DFT results

compound & theory & remark & Gibbs free energy change on adsorption (harmonic) at 200 °C and 10 Pa [eV] & Gibbs free energy change on adsorption (harmonic) at 300 °C and 10 Pa [eV] & Gibbs free energy change on adsorption (harmonic) at 400 °C and 10 Pa [eV] \\
\hline
Al(CH₃CH(CH₂)CH₃)2F on the Al termination of Ni₂Al₃(101̄1) & optB88-vdW//rev-vdW-DF2 & the same calculation in rev-vdW-DF2 missed its lab check on binding energies & -0.89 & -0.59 & -0.30 \\